Simulation summary

Si-terminated TiSi(210) slab with SiBr$_2$ adsorbed (bulk axes b < c < a) / rev-vdW-DF2 / ΔZPE of adsorption: 0.02 eV / sum of net atomic Bader charges over the adsorbate: -0.63 e / ΔΦ upon adsorption (1 adsorbate per 0.97 nm²): 0.07 eV / ω$_{max}$ of the adsorbate (harmonic): 329 1/cm
MoO$_2$/Mo(110) / rev-vdW-DF2 (remark: some starts fell apart, so it may be short-lived) / ΔZPE of adsorption: 0.03 eV / sum of net atomic Bader charges over the adsorbate: -1.75 e / ΔΦ upon adsorption (1 adsorbate per 1.12 nm²): -0.35 eV / ω$_{max}$ of the adsorbate (harmonic): 459 1/cm